DFT results

Crystal & System & Method & Remark & ²H quadrupolar coupling constant (C_Q) [MHz] & Quadrupole asymmetry parameter η \\
\hline
low-density non-crystalline InGaZnO$_4$ (mass density 5.24 g/cm³) & H atom (of a hydroxyl; nearest O at 0.968 and 2.73 Å; its O has Zn at 1.97 Å (which has 4 O), In at 2.16 Å (3 O), In at 2.55 Å (6 O)) at interstitial H (charge -1; as a hydroxyl; nearest metals Zn at 2.4 Å, In at 2.6 Å, In at 3.0 Å, Ga at 3.2 Å and Ga at 3.2 Å) & HSE06 on r2SCAN geometries & such values missed their lab check, which had only other elements; a learned potential made the glass; metals trap two of the electrons, and in HSE06 such forms are almost never as stable as charge +1; includes a lasting rearrangement of the glass & 0.297 & 0.03 \\